First-principles data

Formula & Space group & Theory & Result \\
\hline
vysotskite (PdS) & P42/m & HSEsol & total magnetic moment per atom 0.00 μ_B/atom \\
tetragonal SmCo4Sn6 & I-42m & r2SCAN+rVV10 & rigidity modulus 55 GPa; Young modulus 143 GPa \\